{"formula": "tetragonal BaLi4Y4", "sg": "I4/mmm", "xc": "DFT (PBEsol)", "electronic density of states near the Fermi level (within about 0.2 eV) [states/eV per atom]": 1.145, "elastic stiffness c11 [GPa]": 51.81, "elastic stiffness c12 [GPa]": 0.97, "elastic stiffness c13 [GPa]": 12.26, "elastic stiffness c33 [GPa]": 44.73, "elastic stiffness c44 [GPa]": 12.04}
{"formula": "cubic AuCu", "sg": "Pm-3m", "case": "+2.4% equibiaxial strain in (001)", "xc": "HSEsol", "electronic density of states near the Fermi level (within about 0.2 eV) [states/eV per atom]": 0.236, "average Fermi velocity [10⁵ m/s]": 15.12}
{"formula": "cubic NbWMo2", "sg": "Fm-3m", "xc": "r2SCAN meta-GGA", "electronic density of states near the Fermi level (within about 0.2 eV) [states/eV per atom]": 0.468, "average Fermi velocity [10⁵ m/s]": 7.325}
{"formula": "orthorhombic Zr3AlN", "sg": "Cmcm", "case": "+1.6% equibiaxial strain in (010), other strain components zero", "xc": "r²SCAN+D3(BJ)-ATM", "electronic density of states near the Fermi level (within about 0.2 eV) [states/eV per atom]": 0.513}
{"formula": "monoclinic ZnHfNbC", "sg": "P2/m", "xc": "r²SCAN+SOC", "electronic density of states near the Fermi level (within about 0.2 eV) [states/eV per atom]": 0.498}
{"formula": "cubic Rb2NaSmCl6", "sg": "Fm-3m", "xc": "SCAN+rVV10", "electronic density of states near the Fermi level (within about 0.2 eV) [states/eV per atom]": 0.894, "spin polarization near E_F [%]": 100, "largest on-site spin moment [μ_B]": 5.062}
{"formula": "Mg3Au2Zn", "sg": "Cmmm", "case": "-3% uniaxial strain along [010]", "xc": "r2SCAN meta-GGA", "remark": "doubtful: the k-mesh, or the interpolation on it, may be too coarse", "electronic density of states near the Fermi level (within about 0.2 eV) [states/eV per atom]": 0.252}
{"formula": "cubic Mg2NiCu", "sg": "Fm-3m", "xc": "DFT (PBEsol)", "electronic density of states near the Fermi level (within about 0.2 eV) [states/eV per atom]": 0.423, "average Fermi velocity [10⁵ m/s]": 7.770, "VRH shear modulus G [GPa]": 37.78, "Hill Young's modulus E_H [GPa]": 98.96, "elastic stiffness c11 [GPa]": 105.2, "elastic stiffness c12 [GPa]": 77.33}
{"formula": "hexagonal Hf4GaGeB2", "sg": "P-6m2", "xc": "OFR2", "electronic density of states near the Fermi level (within about 0.2 eV) [states/eV per atom]": 0.478}
{"formula": "RuAlO3", "sg": "R-3", "xc": "r2SCAN meta-GGA", "electronic density of states near the Fermi level (within about 0.2 eV) [states/eV per atom]": 0.297, "spin polarization near E_F [%]": -99.99, "largest on-site spin moment [μ_B]": 0.878}
{"formula": "orthorhombic ZrNbSiGe", "sg": "Pmmm", "case": "+1% equibiaxial strain in (100), other strain components zero", "xc": "r2SCAN meta-GGA", "electronic density of states near the Fermi level (within about 0.2 eV) [states/eV per atom]": 0.542, "average Fermi velocity [10⁵ m/s]": 5.587, "elastic strain energy [meV/atom]": 2.928, "mean in-plane stress (negative in compression) [GPa]": 2.807}
{"formula": "cubic Cr4RhPt", "sg": "F-43m", "xc": "DFT (PBEsol)", "electronic density of states near the Fermi level (within about 0.2 eV) [states/eV per atom]": 0.977}
{"formula": "trigonal SnGeTe3", "sg": "P-31m", "case": "-3% equibiaxial strain in (0001)", "xc": "MGGAC", "electronic density of states near the Fermi level (within about 0.2 eV) [states/eV per atom]": 0.269}
{"formula": "tetragonal HfTiNbGe", "sg": "P4mm", "xc": "DFT-LDA", "electronic density of states near the Fermi level (within about 0.2 eV) [states/eV per atom]": 0.718, "average Fermi velocity [10⁵ m/s]": 3.550}
{"formula": "Hg2SnSiAs4", "sg": "I-42m", "xc": "optB88-vdW", "electronic density of states near the Fermi level (within about 0.2 eV) [states/eV per atom]": 0.161}
{"formula": "trigonal Mo2B", "sg": "P-31m", "case": "at the lattice parameters of Mo2C", "xc": "r2SCAN meta-GGA", "electronic density of states near the Fermi level (within about 0.2 eV) [states/eV per atom]": 0.458}